First-principles data

RbNdTe₂ [R-3m, No. 166], free carriers (electrons) | HSE06 hybrid DFT | peak relaxation-time-normalized power factor at 300 K: 13 ×10¹⁰ W/(m K² s) | peak relaxation-time-normalized power factor at 600 K: 35 ×10¹⁰ W/(m K² s) | peak relaxation-time-normalized power factor at 900 K: 62 ×10¹⁰ W/(m K² s)
CaMn(BO₃)₂ [R-3, No. 148] | r2SCAN+U and HSE06 | static dielectric constant κ: 10
MgGaAlTe₄ [I-4, No. 82] | r2SCAN+rVV10 | Δa/a0 in percent at a ΔV/V0 of 1%: 0.38 | axial strain εc (%) at a volume strain of 1%: 0.23
AgAuP₃ [C2/m, No. 12] | HSE06 + spin-orbit coupling | ratio of electrical conductivity to relaxation time along the highest-conductivity axis at 300 K without doping: 5e-05 ×10¹⁸ per Ω m s | ratio of electrical conductivity to relaxation time along the highest-conductivity axis at 600 K without doping: 0.029 ×10¹⁸ per Ω m s | ratio of electrical conductivity to relaxation time along the highest-conductivity axis at 900 K without doping: 0.32 ×10¹⁸ per Ω m s | undoped electrical conductivity normalised by relaxation time τ (second principal axis, 300 K): 1.8e-05 ×10¹⁸ per Ω m s | undoped electrical conductivity normalised by relaxation time τ (second principal axis, 600 K): 0.011 ×10¹⁸ per Ω m s | undoped electrical conductivity normalised by relaxation time τ (second principal axis, 900 K): 0.12 ×10¹⁸ per Ω m s
Zn₂In₂O₅ [P6₃/mmc, No. 194] | r2SCAN meta-GGA | highest polar longitudinal optical phonon frequency: 730 cm-1
MgInAlF₆ [P312, No. 149] | r2SCAN meta-GGA | lattice dilation term of the bandgap temperature coefficient at 300 K: 0.12 meV/K | implicit (lattice dilation) part of the zero-point bandgap correction: 29 meV | lattice-expansion term of the band-gap renormalisation at 300 K: 54 meV
elpasolite Rb₂KHoF₆ [Fm-3m, No. 225], holes | HSE06 hybrid DFT (remark: The holes are so heavy that they may hop rather than move in bands, which the calculation assumes) | thermopower at 900 K for a doping level of 1e+18 cm⁻³: 952 μV/K | thermopower at 900 K for a doping level of 1e+19 cm⁻³: 753 μV/K | thermopower at 900 K for a doping level of 1e+20 cm⁻³: 555 μV/K | thermopower at 900 K for a doping level of 1e+21 cm⁻³: 356 μV/K
lithium dihydrogen phosphite [Pna2₁, No. 33] | r2SCAN meta-GGA | square of the largest thickness-shear coupling factor k: 1.9 % | maximum effective transverse piezoelectric coefficient e31,f: 0.20 C m⁻² | energy harvesting figure of merit in the optimum orientation: 1.0 GPa